First-principles data

Calculations on YErNi6Si4 (space group P6/mmm) with DFT (r2SCAN) (remark: not the ground state; doubtful) yield a formation energy referenced to the P6/mmm phases of YNi3Si2 and ErNi3Si2 of 0.529 meV atom⁻¹.